DFT results

| Crystal | Case | Method | Remark | Maximum PF/τ at 300 K [×10¹⁰ W/(m K² s)] | Maximum PF/τ at 600 K [×10¹⁰ W/(m K² s)] | Maximum PF/τ at 900 K [×10¹⁰ W/(m K² s)] |
|---|---|---|---|---|---|---|
| half-Heusler SnPdTi | holes in the valence band | r2SCAN + SOC | The undoped crystal's own electrons and holes change the coefficient by 10 μV/K or more up to 10¹⁹ per cm³ at 600 K and up to 10²⁰ at 900 K, and the second set's often at heavier doping and lower temperature too. Those values, of which some even have their sign reversed, hang on the gap, and on giving electrons and holes the same relaxation time. HSE06 gives these bands a gap of 0.71 eV | 16 | 48 | 79 |
| keatite SiO₂ | holes in the valence band | r2SCAN + SOC | The holes are so heavy that they may hop rather than move in bands, which the calculation assumes | 9.5 | 9.5 | 10 |